Calculated properties

compound, symmetry, case, functional, remark, result
diamond cubic Si, Fd-3m, "interstitial Al, charge +2, spin 1/2, about Td symmetry, nucleus: Si with 4 Si at 2.35 to 2.36 Å, 9.73 Å from the atom with the most spin, mean of 12 alike", r2SCAN on HSE06 geometries, -, net spin within the atom's Voronoi cell 0.004 electrons
tetragonal rutile tin dioxide, -, "C dopant on an O site, charge -1, spin 1/2, about C2v symmetry, nucleus: Sn with 5 O at 2.06 to 2.12 Å and 1 C at 2.08 Å, 2.08 Å from the atom with the most spin, mean of 3 alike", DD-PBE0 on HSE06 geometries, -, net spin within the atom's Voronoi cell 0.002 electrons
monoclinic zirconia, -, "Zr self-interstitial, charge -1, spin 1/2, about C1 symmetry, nucleus: Zr with 7 O at 2.04 to 2.34 Å, 4.19 Å from the atom with the most spin", DD-PBE0 on HSE06 geometries, -, net spin within the atom's Voronoi cell -0.055 electrons
Si2N2O, Cmc21, "Fe on Si's site, charge -2, spin 2, about C1 symmetry, nucleus: Fe with 1 O at 1.88 Å and 3 N at 1.98 Å, part of the defect and with the most spin", HSE06, -, net spin within the atom's Voronoi cell 3.621 electrons; local s-channel spin population (PAW-sphere projection) 0.019 electrons; PAW-sphere p spin population of the atom 0.060 electrons; atomic d spin population ρd (PAW sphere) 3.464 electrons
4H-silicon carbide, -, "Ti dopant on a Si site, 4H polytype, charge -1, spin 1/2, on the quasi-cubic site of Si, about C1 symmetry, nucleus: Si with 4 C at 1.83 to 1.90 Å, 3.08 Å from the atom with the most spin, mean of 2 alike", HSE06, not fully relaxed; sensitive to the k-mesh, net spin within the atom's Voronoi cell 0.008 electrons; local s-channel spin population (PAW-sphere projection) 0.003 electrons; PAW-sphere p spin population of the atom 0.003 electrons
α-quartz silica, -, "B–As complex (B_Si–As_Si), charge +1, spin 1/2, about C1 symmetry, nucleus: Si with 4 O at 1.60 to 1.65 Å, 3.32 Å from the atom with the most spin", DD-PBE0 on HSE06 geometries, "HSE06, which gave the structure, may spread the hole too far", net spin within the atom's Voronoi cell -0.002 electrons
monoclinic hafnium oxide, -, "La dopant on a Hf site, charge 0, spin 1/2, about C1 symmetry, nucleus: Hf with 7 O at 2.00 to 2.30 Å, 2.1 Å from the atom with the most spin", PBEsol on HSE06 geometries, -, net spin within the atom's Voronoi cell -0.009 electrons
β-Si3N4, P63/m, "B on Si's site next to C on Si's site, charge +1, spin 1, about Cs symmetry, nucleus: Si with 4 N at 1.70 to 1.81 Å, 1.81 Å from the atom with the most spin", r2SCAN on HSE06 geometries, -, net spin within the atom's Voronoi cell 0.000 electrons
cubic yttrium oxide, No. 206, "vacancy–vacancy complex (V_O–V_O), charge -1, spin 1/2, about C2 symmetry, nucleus: Y with 5 O at 2.23 to 2.33 Å, 3.56 Å from the atom with the most spin, mean of 2 alike", DD-PBE0 on HSE06 geometries, -, net spin within the atom's Voronoi cell -0.006 electrons
ordered Hf0.5Zr0.5O2, No. 7, "Si dopant on a Hf site, polar orthorhombic phase, Hf and Zr in alternate (001) planes, charge +1, spin 1/2, about C1 symmetry, nucleus: Hf with 7 O at 2.04 to 2.22 Å, 2.04 Å from the atom with the most spin", HSE06, -, net spin within the atom's Voronoi cell -0.018 electrons; local s-channel spin population (PAW-sphere projection) -0.001 electrons; PAW-sphere p spin population of the atom -0.001 electrons; atomic d spin population ρd (PAW sphere) -0.018 electrons
diamond-cubic Ge, Fd-3m, "vacancy of Ge, at the measured lattice, charge -2, spin 1, about C3v symmetry, nucleus: Ge with 4 Ge at 2.45 to 2.51 Å, 2.51 Å from the atom with the most spin, mean of 6 alike", HSE06, the ground state is unsure; probably depends on the cell's size; sensitive to the k-mesh, net spin within the atom's Voronoi cell 0.058 electrons; local s-channel spin population (PAW-sphere projection) 0.004 electrons; PAW-sphere p spin population of the atom 0.028 electrons; atomic d spin population ρd (PAW sphere) 0.002 electrons
monoclinic gallium oxide, -, "N dopant on an O site, charge 0, spin 1/2, on the O site with 3 Ga at a mean 1.87 Å, about Cs symmetry, nucleus: Ga with 4 O at 1.83 to 1.86 Å, 3.39 Å from the atom with the most spin, mean of 2 alike", HSE06, -, net spin within the atom's Voronoi cell -0.001 electrons; PAW-sphere p spin population of the atom -0.001 electrons
zinc-blende GaAs, F-43m, "As on Ga's site, charge +1, spin 1/2, about Td symmetry, nucleus: Ga with 4 As at 2.45 to 2.46 Å, 6.18 Å from the atom with the most spin, mean of 12 alike", DD-PBE0 on HSE06 geometries, -, net spin within the atom's Voronoi cell 0.000 electrons
zinc-blende Si0.5Ge0.5, -, "Si-site vacancy, an ordered alloy, charge -3, spin 1/2, about C2v symmetry, nucleus: Ge with 4 Si at 2.41 to 2.43 Å, 4.18 Å from the atom with the most spin, mean of 2 alike", PBEsol on HSE06 geometries, -, net spin within the atom's Voronoi cell 0.023 electrons
wurtzite aluminum nitride, No. 186, "H–vacancy complex (H_i–V_Al), charge +1, spin 3/2, about Cs symmetry, nucleus: Al with 4 N at 1.87 to 1.88 Å, 1.88 Å from the atom with the most spin, mean of 2 alike, the lower in isotropic coupling's size of 2 such", DD-PBE0 on HSE06 geometries, a state with opposed spins is lower; the ground state is unsure, net spin within the atom's Voronoi cell 0.001 electrons
alpha-alumina, -, "O–O complex (O_i–O_i), charge +1, spin 1/2, about C1 symmetry, nucleus: Al with 5 O at 1.77 to 2.11 Å, 2.48 Å from the atom with the most spin", PBEsol on HSE06 geometries, -, net spin within the atom's Voronoi cell -0.001 electrons
bixbyite indium oxide, -, "F–Ge complex (F_i–Ge_In), charge +1, spin 1/2, on the In site with 6 O at a mean 2.18 Å, about C1 symmetry, nucleus: F with 2 In at 2.10 to 2.14 Å and 1 O at 2.34 Å, part of the defect, 2.34 Å from the atom with the most spin", HSE06, "a lower, rearranged state exists", net spin within the atom's Voronoi cell 0.047 electrons; local s-channel spin population (PAW-sphere projection) 0.001 electrons; PAW-sphere p spin population of the atom 0.046 electrons